First-principles data

We ran Boltzmann equation in r2SCAN+rVV10 on ZnAlAsTe [R3m, rhombohedral] and found that its share of the lattice thermal conductivity that is tunnelling between modes at 300 K by the Boltzmann equation in r2SCAN is 0.36 %, its ratio of the best direction's lattice thermal conductivity to the worst's at 300 K by the Boltzmann equation in r2SCAN is 1.30, its lattice thermal conductivity in its worst direction at 300 K by the Boltzmann equation in r2SCAN is 19.67 W/(m K), its mean width of the phonons, as a share of their frequency, at 300 K by the Boltzmann equation in r2SCAN is 0.69 % and its mean lattice thermal conductivity in r2SCAN with dispersion forces at 300 K is 23.62 W/(m K).
We ran Boltzmann equation in r2SCAN+rVV10 on MgBe₂Se₃ [Cc, monoclinic] and found that its share of the lattice thermal conductivity that is tunnelling between modes at 300 K by the Boltzmann equation in r2SCAN is 0.92 %, its ratio of the best direction's lattice thermal conductivity to the worst's at 300 K by the Boltzmann equation in r2SCAN is 1.07, its lattice thermal conductivity in its worst direction at 300 K by the Boltzmann equation in r2SCAN is 18.92 W/(m K), its mean width of the phonons, as a share of their frequency, at 300 K by the Boltzmann equation in r2SCAN is 0.55 % and its mean lattice thermal conductivity at 300 K by the Boltzmann equation in r2SCAN is 19.58 W/(m K).
When HgBeTe₂ [I4̄2d, tetragonal] is calculated with Boltzmann equation in r2SCAN, the share of the lattice thermal conductivity that is tunnelling between modes at 300 K by the Boltzmann equation in r2SCAN is 5.17 %, the ratio of the best direction's lattice thermal conductivity to the worst's at 300 K by the Boltzmann equation in r2SCAN is 1.09, the lattice thermal conductivity in its worst direction at 300 K by the Boltzmann equation in r2SCAN is 1.58 W/(m K), the mean width of the phonons, as a share of their frequency, at 300 K by the Boltzmann equation in r2SCAN is 2.49 %, the mean lattice thermal conductivity at 300 K by the Boltzmann equation in r2SCAN is 1.68 W/(m K) and the mean lattice thermal conductivity in r2SCAN at 300 K in grains of 20 nm is 0.566 W/(m K).
We ran Boltzmann equation in r2SCAN on Mg₂ZnO₃ [P3̄m1, trigonal] and found that its share of the lattice thermal conductivity that is tunnelling between modes at 300 K by the Boltzmann equation in r2SCAN is 3.97 %, its ratio of the best direction's lattice thermal conductivity to the worst's at 300 K by the Boltzmann equation in r2SCAN is 1.60, its lattice thermal conductivity in its worst direction at 300 K by the Boltzmann equation in r2SCAN is 8.92 W/(m K), its mean width of the phonons, as a share of their frequency, at 300 K by the Boltzmann equation in r2SCAN is 1.92 % and its mean lattice thermal conductivity in r2SCAN at 300 K is 12.51 W/(m K).
When Sr₂Hf₇O₁₆ [R3̄, rhombohedral] is calculated with Boltzmann equation in r2SCAN, the share of the lattice thermal conductivity that is tunnelling between modes at 300 K by the Boltzmann equation in r2SCAN is 11.09 %, the ratio of the best direction's lattice thermal conductivity to the worst's at 300 K by the Boltzmann equation in r2SCAN is 1.23, the lattice thermal conductivity in r2SCAN at 300 K in the worst direction is 5.39 W/(m K), the mean width of the phonons, as a share of their frequency, at 300 K by the Boltzmann equation in r2SCAN is 2.36 % and the mean lattice thermal conductivity at 300 K by the Boltzmann equation in r2SCAN is 5.80 W/(m K).
When CuGa₃As₂Te₂ [P4̄m2, tetragonal] is calculated with Boltzmann equation in r2SCAN, the share of the lattice thermal conductivity that is tunnelling between modes at 300 K by the Boltzmann equation in r2SCAN is 0.00 %, the ratio of the best direction's lattice thermal conductivity to the worst's at 300 K by the Boltzmann equation in r2SCAN is 1.62, the lattice thermal conductivity in r2SCAN at 300 K in the worst direction is 9.40 W/(m K), the mean width of the phonons, as a share of their frequency, at 300 K by the Boltzmann equation in r2SCAN is 0.70 % and the mean lattice thermal conductivity at 300 K by the Boltzmann equation in r2SCAN is 13.34 W/(m K).
When SrGa₂S₄ [Cccm, orthorhombic] is calculated with Boltzmann equation in r2SCAN, the share of the lattice thermal conductivity that is tunnelling between modes at 300 K by the Boltzmann equation in r2SCAN is 4.00 %, the ratio of the best direction's lattice thermal conductivity to the worst's at 300 K by the Boltzmann equation in r2SCAN is 2.67, the lattice thermal conductivity in its worst direction at 300 K by the Boltzmann equation in r2SCAN is 2.44 W/(m K), the mean width of the phonons, as a share of their frequency, at 300 K by the Boltzmann equation in r2SCAN is 2.20 % and the mean lattice thermal conductivity at 300 K by the Boltzmann equation in r2SCAN is 3.80 W/(m K).
We ran Boltzmann equation in r2SCAN on CaGa₂S₄ [Cccm, orthorhombic] and found that its share of the lattice thermal conductivity that is tunnelling between modes at 300 K by the Boltzmann equation in r2SCAN is 6.00 %, its ratio of the best direction's lattice thermal conductivity to the worst's at 300 K by the Boltzmann equation in r2SCAN is 2.88, its lattice thermal conductivity in its worst direction at 300 K by the Boltzmann equation in r2SCAN is 1.89 W/(m K), its mean width of the phonons, as a share of their frequency, at 300 K by the Boltzmann equation in r2SCAN is 2.30 % and its mean lattice thermal conductivity at 300 K by the Boltzmann equation in r2SCAN is 3.09 W/(m K).